Compound & Symmetry & Method & Net magnetic moment [μB/atom] \\
\hline
Ti$_2$WCo$_9$ & P$\bar{3}$m1 & r²SCAN & 0.54 \\
Ag$_3$GaSnO$_5$ & P2/c & r2SCAN+rVV10 & 0.00 \\